Compound  Space group  Case  Method  Remark  Work function [eV]
tetragonal Ba2As  #139  (100) surface, 9.8 Å thick film  DFT (PBEsol)  -  2.07
Ti5Se4  I4/m  (110) surface, 20.3 Å film  DFT (PBEsol)  -  3.61
hexagonal AlAuHf  #187  (11-20) surface, 6.6 Å thick film  r2SCAN meta-GGA  -  4.54
B2 ScIr  Pm-3m  (110) surface, 6.8 Å film  SCAN+rVV10  -  4.46
tetragonal Ir2Zr  #141  (001) surface, 18.5 Å thick film  HSE06 hybrid DFT  -  4.61
tetragonal Ag4Au5Pt  #123  (110) surface, 8.1 Å thick film  HSE06 hybrid DFT  -  4.63
tetragonal Co3Fe5  #139  (100) surface, 5.9 Å thick film  HISS  doubtful: the cells may be in different spin or electronic states, so their differences needn't come from the stated change  4.62
monoclinic Cr2ScTe4  #12  (110) surface, 11.3 Å thick film  HSE12s  -  5.12
hexagonal SnZr4C2Sb  #187  (11-20) surface, 6.7 Å thick film  MS0  -  3.35
HfTi2Sb  -  (001) film, about 8 Å thick (on the ordered crystal's own axes), with Ta for the outermost Ti  r2SCAN meta-GGA  -  4.33
trigonal Cu2ScCaGe2  #164  (11-20) surface, 4.2 Å thick film  DFT (PBEsol)  -  3.82
L10 CoNi  P4/mmm  (110) surface, 8.6 Å film  r2SCAN+SOC  -  4.69
ZnSc3Mg  -  (010) thin film, ~10 Å thick ({001} of the parent tetragonal lattice), outermost Sc replaced by Lu  HSE06 hybrid DFT  -  3.33
rhombohedral NiRuTa2Si2  #160  (11-20) surface, 6.1 Å thick film  HISS  doubtful  4.40
NbScGe  -  (001) thin film, film thickness ~7 Å, plane indexed on the ordered lattice  HSE06 hybrid DFT  -  2.32
Zn2Cu7  -  (10-10) thin film, thickness ≈ 12 Å, Au substituted for the outermost Cu  rev-vdW-DF2  -  5.15
orthorhombic RuHfSi  #62  (100) surface, 15.9 Å thick film  HSE06 hybrid DFT  -  4.73
ZrMoGe  Pnma  (100) surface, 14.0 Å film  DFT-LDA  -  3.44
Nb4WSi3  I4/mcm  (101) surface, 4.5 Å film  DFT (PBEsol)  -  4.24
monoclinic NbTa10  #12  (001) surface, 7.1 Å thick film  r2SCAN meta-GGA  -  3.80
hexagonal Al3In2RhY3  #189  (10-10) surface, 18.5 Å thick film  r2SCAN meta-GGA  -  3.54
hexagonal MoHfAs  #189  (10-10) surface, 12.2 Å thick film  r2SCAN meta-GGA  -  3.98
monoclinic In2Ag3Au2  #12  (001) surface, 13.1 Å thick film  DFT-LDA  -  4.41
rhombohedral Al2Ag4Mg  #166  (0001) surface, 13.9 Å thick film  HSE06 hybrid DFT  doubtful  3.72